Computed values

## amorphous InGaZnO4 quenched at 3 K/ps, O atom (neighbours Ga at 1.82 Å (which has 4 O), Zn at 1.91 Å (4 O), Ga at 1.92 Å (4 O); 2.49 Å from the defect) at interstitial H (charge -1; as H on metal; nearest metals Zn at 1.7 Å, Ga at 1.8 Å, Ga at 3.0 Å, Zn at 3.3 Å and Ga at 3.3 Å)
r2SCAN meta-GGA results
remark: not checked against measurements; a learned potential made the glass; usually not the lowest form at this charge; includes a lasting rearrangement of the glass; without the cell's charged background, about 0.2 eV higher per unit of positive charge; with the core hole its sign may differ
initial-state O 1s binding-energy shift (relative to its element's mean in the defect-free film): -0.17 eV
initial-state O 1s binding-energy shift (relative to the same atom without the defect): -0.55 eV